Computed values

## Ag1 As4 Ca2 Ni3 [P-4m2, no. 115]
r2SCAN meta-GGA results
shortest Ni–As bond length: 2.32 angstrom
shortest Ag–As bond length: 2.56 angstrom
shortest Ca–As bond length: 3.15 angstrom